Simulation summary

[PBEsol on r²SCAN geometries] clean Si(100)-p(2×2) with buckled dimers, one impact of a neutral 75 eV Ar atom, 0 K slab, normal-incidence trajectory whose line lies 1.79 Å from one Si at the top and 0.84 Å from another Si 1.4 Å under the top (remark: not checked against measurements; the slab is thin for this impact; not converged with the k-mesh; one trajectory, not a mean): lasting energy change (of the relaxed slab and whatever left it, at rest, over the untouched slab and the free projectile) = 9.69 eV